Computed values

* ScAuO in #129: GGA-PBEsol formation enthalpy -2.2 eV per atom
* Ca2Sc2O5 in #123: BLYP formation enthalpy -3.3 eV per atom